Compound & Space group & Theory & Volume [Å³/atom] \\
\hline
C$_{22}$H$_{24}$N$_{4}$O$_{4}$Zn & P-1 & r²SCAN+rVV10 & 9 \\
Bi$_{4}$MnSe$_{7}$ & C2/m & r²SCAN+rVV10 & 27 \\
SrInN & P4/nmm & r²SCAN & 21 \\
CsHg2Cl4 & P-1 & r²SCAN+rVV10 & 30 \\
SrAgGa$_{2}$ & Cmcm & r²SCAN & 22 \\
Li2Mg[B6O7(OH)6]2·2H2O & P-1 & r²SCAN+rVV10 & 9 \\
YCu$_{2}$Sn & P6$_{3}$/mmc & r²SCAN & 19 \\
monoclinic UBa$_{2}$Rb$_{3}$Te$_{6}$ & C2/m & r²SCAN+rVV10 & 42 \\
K$_{4}$LaPu$_{3}$O$_{12}$ & I4/mmm & r²SCAN & 16 \\
Tl$_{2}$RhF$_{8}$ & C2/m & r²SCAN & 14 \\
La$_{3}$IrZn$_{3}$ & C2/m & r²SCAN & 25 \\
Hf$_{10}$Ge$_{7}$ & P-31m & r²SCAN & 19 \\
hexagonal Ir$_{3}$TbB$_{2}$ & P6/mmm & r²SCAN & 13 \\
La$_{2}$CoZnBi & P4/mmm & r²SCAN+rVV10 & 25 \\
Ba$_{2}$Pd$_{5}$P$_{4}$ & Fmmm & r²SCAN & 20 \\
Ca2W3O8 & Cm & r²SCAN+U & 13 \\
MnRhSn$_{4}$ & I422 & r²SCAN & 20 \\
MnGaSe$_{3}$ & Pnma & r²SCAN & 25 \\
ZnBe2Cl6 & C2/c & r²SCAN & 23 \\
Zn$_{2}$B$_{2}$O$_{5}$ & P-1 & r²SCAN & 10 \\
CsFePuCl$_{6}$ & C2 & r²SCAN+U+rVV10 & 34 \\
Cs$_{2}$MoI$_{4}$Cl$_{2}$ & P-1 & r²SCAN+U+rVV10 & 38 \\
BaIn$_{2}$As & P4mm & r²SCAN+rVV10 & 30 \\
Mn4GeC2As & P-6m2 & r²SCAN & 11 \\